First-principles data

compound	symmetry	case	theory	remark	electron affinity [eV]	observed
Ga6Te3Se2S	-	two-dimensional crystal	r²SCAN	doubtful	4.01	-
(11-20)-oriented wurtzite GaAs surface	P63mc	6.0 Å slab	PBEsol	-	4.53	GaAs (F-43m): electron affinity = 4.07 eV (300 K)
ZrGeO4	I41/a	(001) surface, 7.9 Å film	PBEsol	-	3.59	-
ScSbSeTe2	R3m	two-dimensional crystal, 1-layer-thick film	PBE+D3(BJ)	doubtful	3.27	-
(110)-oriented BaSrBiCl surface	P4/mmm	9.9 Å slab	PBEsol	-	2.83	-
(110)-oriented zincblende CdSe surface	-	8.6 Å slab	PBE	-	4.13	CdSe (wurtzite, P63mc): electron affinity = 4.95 eV (300 K)
Ge2SeTe	P21/m	sheet, 1 layer	r2SCAN+rVV10	-	3.33	-
AlGaP2	P3m1	(11-20) surface, 5.8 Å film	HSE06@PBE	-	4.32	-
In6Te3SeS2	-	two-dimensional crystal	PBEsol	doubtful	4.18	-
(010)-oriented Zn2SSe surface	Cm	3.9 Å slab	PBE0@PBE	-	2.53	-
SnGeN2	Ima2	(010) surface, 3.8 Å film	HSE06+D3(BJ)	-	3.66	-
MgCdSTe	P3m1	(11-20) surface, 6.5 Å film	PBEsol+D3(BJ)	-	3.79	-